Calculated properties

| Crystal | Space group | System | Theory | Conduction band minimum below the vacuum level [eV] |
|---|---|---|---|---|
| TiSnO$_4$ | - | (010)-oriented slab, ~10 Å thick ({110} of the parent tetragonal lattice) | revPBE | 5.62 |
| CsTlClI(110) surface | P4mm, tetragonal | slab thickness = 10.3 Å | WC | 2.11 |
| BeGePAs(11$\bar{2}$0) surface | R3m, rhombohedral | slab thickness = 7.6 Å | DFT (PBE) | 4.76 |
| In$_4$AlP$_3$Sb$_2$(010) surface | R3m, rhombohedral | slab thickness = 8.6 Å | r2SCAN+D4 | 3.89 |